Calculated properties

We ran rev-vdW-DF2 on the band of the skeletal bend at N bonded to two C and Mo (mixed with the Mo-N stretch of N bonded to two C and Mo; one mode per cell) at the reacting site after the step O-H* + Mo(NtBu)2(NMe2)2 → O-Mo(NtBu)2(NMe2)* + HNMe2 on α-cristobalite SiO₂(101) slab bearing 4.9 single silanols (≡Si-OH) per square nanometer of surface (cell area 1.6 nm²) (remark: not checked against measurements; the product may have lower forms) and found that its per-cell infrared absorption intensity for light polarized normal to the surface is 0.1 km/mol.

When the band of the wag of SiH2 bonded to Cl and Si (one mode per cell) at the reacting site after the step SiH2Cl2(g) → SiH2Cl* + Cl* (at two neighbouring top atoms (bare Si and bare Si)) on otherwise H-passivated (111) surface of Si (cell area 1.2 nm²) is calculated with r2SCAN+rVV10 (remark: not checked against measurements; the product may have lower forms), the per-cell infrared absorption intensity for light polarized normal to the surface is 81 km/mol.